First-principles data

- intermetallic MnIr$_{4}$(001) slab (space group No. 87), 5.7 Å film: GGA-PBEsol (remark: not the ground state) calculated band gap 0.00 eV
- rubidium potassium sodium antimonide RbKNaSb (space group No. 216): GGA-PBEsol calculated band gap 0.76 eV
- yttrium manganese arsenide Y$_{6}$MnAs$_{2}$ (space group No. 189), (10$\bar{1}$0) surface, 6.7 Å film: HSE06 calculated band gap 0.00 eV
- NbWSSe$_{3}$ (space group No. 31), nanosheet, 4 layers: r2SCAN+D3(BJ) calculated band gap 0.00 eV
- HfZr$_{2}$Se$_{3}$Te$_{3}$ (space group No. 8), nanosheet, 2 layers: mBEEF calculated band gap 0.00 eV
- intermetallic NiCu$_{2}$Zn$_{3}$ (space group No. 123): vdW-DF3-opt1 calculated band gap 0.00 eV
- intermetallic TaPd$_{6}$Cu$_{5}$, (010) thin film, about 12 Å thick ({110} on the underlying tetragonal axes), with Au for the outermost Cu: HISS calculated band gap 0.00 eV
- heterogenite-3R (HCoO$_{2}$): HSE06 calculated band gap 4.01 eV
- Ag$_{6}$Ga$_{4}$Al$_{2}$Se$_{5}$S$_{7}$ (space group No. 1): HSE06 calculated band gap 2.23 eV
- Zr$_{3}$SSe$_{5}$ (space group No. 8): HSE06 calculated band gap 1.08 eV
- ruthenium cobalt nickel silicide Ru$_{2}$Co$_{2}$NiSi$_{10}$, (110) thin film, about 9 Å thick (on the ordered crystal's own axes), with V for the outermost Co: HSE06 calculated band gap 0.00 eV
- zirconium tungsten nitride Zr$_{3}$W$_{3}$N$_{4}$ (space group No. 5), (100) surface, 3.9 Å film: r2SCAN+SOC calculated band gap 0.00 eV
- intermetallic CoFePtNi (space group No. 10): GGA-PBEsol calculated band gap 0.00 eV
- LiPoO$_{2}$Br (space group No. 11): HSE06 calculated band gap 4.32 eV
- cadmium zinc telluride CdZn$_{3}$Te$_{4}$ (space group No. 160), (11$\bar{2}$0) surface, 8.7 Å film: PBEsol+D3 calculated band gap 1.84 eV
- Hf$_{2}$VSe$_{3}$Te$_{3}$ (space group No. 8), nanosheet, 2 layers: HSE06+D3(BJ) calculated band gap 0.00 eV
- cesium scandium manganese bromide CsScMnBr$_{6}$ (space group No. 149), (11$\bar{2}$0) surface, 3.4 Å film: PBEsol+DMFT calculated band gap 3.30 eV
- gold antimonide AuSb (space group No. 225), (110) surface, 4.0 Å film: HSE12s calculated band gap 0.00 eV
- ScZrIn (space group I4mm): r²SCAN calculated band gap 0.00 eV
- YbF3 (space group Pnma), (010) surface, 16.9 Å film: SCAN+rVV10 (remark: 4f levels left out) calculated band gap 8.02 eV
- In2Ga2STe5 (space group Cm), (010) surface, 8.3 Å film: HSE06 calculated band gap 2.13 eV
- intermetallic ZrTa$_{5}$Nb$_{4}$(101) slab (space group No. 123), 9.7 Å film: vdW-DF3-opt1 calculated band gap 0.00 eV
- indium aluminum antimonide InAl$_{3}$Sb$_{4}$ (space group No. 160), (11$\bar{2}$0) surface, 4.4 Å film: N12 calculated band gap 1.44 eV
- intermetallic Ir$_{4}$Rh$_{4}$Ni, (110) thin film, about 11 Å thick (on the ordered crystal's own axes), with Pt for the outermost Ir: HSE06 calculated band gap 0.00 eV
- intermetallic BaAu$_{5}$(10$\bar{1}$0) slab (space group No. 191), 16.0 Å film: r2SCAN+rVV10 calculated band gap 0.00 eV; vs lab value: bulk BaAu5 (P6/mmm): band gap 0 eV (a metal, no gap)
- BaRhCu2 (space group R3m): HSEsol+SOC calculated band gap 0.00 eV
- CdMn2Br6 (space group P-31m), sheet, 1 layer: HSE06 calculated band gap 4.25 eV
- ScPdSn (space group P-62m): TM calculated band gap 0.00 eV
- Cs3Rb3Bi2, (11-20) film, about 10 Å thick, with K for the outermost Cs: optB88-vdW calculated band gap 0.00 eV
- strontium magnesium oxide SrMg$_{2}$O$_{3}$ (space group No. 71), (100) surface, 5.0 Å film: HISS+SOC calculated band gap 3.37 eV
- RbSnCl$_{2}$I(110) slab (space group No. 11), 9.2 Å film: LDA calculated band gap 3.15 eV
- Hf$_{2}$Nb$_{3}$C$_{2}$N$_{3}$(100) slab (space group No. 12), 13.8 Å film: optB88-vdW calculated band gap 0.00 eV